## PuNiCdO6 in C2/c
r²SCAN+U results
electrons per atom (filled shells, Pu 5f): 4.7
band centre from the valence band top (filled shells, Pu 5f): -2.12 eV
electrons per atom (filled shells, O 2p): 4.6
band centre from the valence band top (filled shells, O 2p): -2.66 eV

## Zn2PtCa8 in C2/m
r2SCAN meta-GGA results
states at Fermi level with spin-orbit coupling: 1.04 per eV per atom
cohesive energy with spin-orbit coupling: 2.52 eV/atom

## antiperovskite Mn3SnN in Pm-3m
r2SCAN meta-GGA results
elastic constant (C11): 153 GPa
elastic constant (C12): 58.6 GPa
elastic constant (C44): 69.2 GPa

## C11H8Cl2N2O2 in P-1
r²SCAN+rVV10 results
electrons per atom (filled shells, C 2p): 2.6
band centre from the valence band top (filled shells, C 2p): -5.38 eV
electrons per atom (filled shells, H 1s): 0.7
band centre from the valence band top (filled shells, H 1s): -6.43 eV
electrons per atom (filled shells, O 2p): 4.4
band centre from the valence band top (filled shells, O 2p): -4.55 eV

## TaAg3Se3S in R3m
r²SCAN+rVV10 results
energy above hull: 37 meV/atom
cohesive energy: 4.08 eV/atom
density: 5.63 g/cm³
formation energy with spin-orbit coupling: -0.448 eV/atom

## Sn2CeLaNa2 in P-6m2
HSE06 hybrid DFT results
calculated band gap: 0.00 eV

## CaRh2Zn4 in P42/mnm
r2SCAN meta-GGA results
width of hyperbolic range: 0.00 eV
mean interband ε2 from 800 to 2500 nm: 32

## ZnPd12Hf3 in P4/mmm
r2SCAN meta-GGA results
bulk modulus: 184 GPa

## GaZnRh2Sr2 in Ibam
r2SCAN meta-GGA results
plasma frequency: 3.56 eV
rms Fermi velocity: 5.77 ×10⁵ m/s
resistivity times mean free path: 24.2 ×10⁻¹⁶ Ω m²
lowest plasma frequency: 1.96 eV
highest plasma frequency: 4.14 eV
resistivity times mean free path along best axis: 18.5 ×10⁻¹⁶ Ω m²

## Ta4C2SbAs in P-6m2
r2SCAN meta-GGA results
field gradient Vzz (As): -1.33 ×10²¹ V/m²
field gradient's asymmetry (As): 0.00
quadrupole coupling size (As): 10.0 MHz
highest NQR line (As): 5.02 MHz

## SnGaSr2N in P2_1/m
r²SCAN+rVV10 results
field gradient Vzz (Ga): 16.5 ×10²¹ V/m²
field gradient's asymmetry (Ga): 0.56
quadrupole coupling size (Ga): 68.4 MHz
highest NQR line (Ga): 36.0 MHz
field gradient Vzz (Sn): 6.45 ×10²¹ V/m²
field gradient's asymmetry (Sn): 0.18

## Hf2Ni2Ga in P4/mbm
r2SCAN meta-GGA results
calculated band gap: 0.00 eV

## Ga4Ir2ZrY in Amm2
r2SCAN meta-GGA results
interband ε2 (0.5 eV): 63
interband ε2 (0.75 eV): 30
interband ε2 (1 eV): 25
interband ε2 (1.25 eV): 21
interband ε2 (1.5 eV): 22
interband ε2 (2 eV): 17

## Sn4ZnPd3Ca2 in P-4m2
r2SCAN meta-GGA results
mean Bader charge (Ca): 1.44 e
mean Bader charge (Pd): -0.97 e
mean Bader charge (Zn): -0.03 e
mean Bader charge (Sn): 0.02 e

## NiFe2 in P-3m1
r2SCAN meta-GGA results
field gradient Vzz (Fe): -1.18 ×10²¹ V/m²
field gradient's asymmetry (Fe): 0.00
field gradient Vzz (Ni): -2.30 ×10²¹ V/m²
field gradient's asymmetry (Ni): 0.00
quadrupole coupling size (Ni): 9.01 MHz
highest NQR line (Ni): 4.51 MHz

## Fe5MnMo2B2 in P4/mbm
r2SCAN meta-GGA results
nearest neighbours (Fe–B): 2.09 Å
nearest neighbours (Mo–B): 2.42 Å
nearest neighbours (Mn–Fe): 2.44 Å

## germanium(IV) sulfide in I-42d
HSE06 hybrid DFT results
calculated least direct gap: 3.85 eV
calculated band gap with spin-orbit coupling: 3.69 eV
experiment: GeS2 (amorphous, glass): optical gap = 3.2 eV (approximate)

## diselenium pentoxide in P2_1/c
r²SCAN+rVV10 shifted to the HSE06 gap results
onset of direct absorption at 1 per μm: 4.68 eV
calculated onset above band gap: 0.00 eV
onset of direct absorption at 10 per μm: 4.83 eV
direct absorption at 589 nm: 0.00 per μm
efficiency of an ideal solar cell 0.5 μm thick by direct absorption: 0.0 %

## WTl2I2Cl4 in C2/m
r²SCAN+U+rVV10 results
field gradient Vzz (Tl): 10.3 ×10²¹ V/m²
field gradient's asymmetry (Tl): 0.07
field gradient Vzz (W): -14.9 ×10²¹ V/m²
field gradient's asymmetry (W): 0.04
field gradient Vzz (I): 32.1 ×10²¹ V/m²
field gradient's asymmetry (I): 0.07

## Si2Te3S in Cm
r²SCAN+rVV10 results
mean Bader basin volume (Si): 13.2 Å³
mean Bader basin volume (Te): 45.0 Å³
mean Bader basin volume (S): 36.1 Å³

## Rh5NiHf6 in Immm
r2SCAN meta-GGA results
field gradient Vzz (Ni): -0.48 ×10²¹ V/m²
field gradient's asymmetry (Ni): 0.65
quadrupole coupling size (Ni): 1.88 MHz
highest NQR line (Ni): 1.00 MHz

## CuZrF6 in C2/m
r2SCAN meta-GGA results
density: 3.52 g/cm³

## Pd4LaAs2 in P4_2/mnm
r2SCAN meta-GGA results
remark: metallic, and in good metals electrons carry most of the heat
bulk over shear modulus: 3.11
longitudinal sound speed: 4.52 km/s
transverse sound speed: 2.15 km/s
mean sound speed: 2.42 km/s
Debye temperature: 275 K
minimum lattice thermal conductivity: 0.72 W/(m K)

## Bi2Na3SbS6 in C2/m
r2SCAN meta-GGA results
mean Bader basin volume (Na): 9.5 Å³
mean Bader basin volume (Bi): 21.6 Å³
mean Bader basin volume (Sb): 20.4 Å³
mean Bader basin volume (S): 31.7 Å³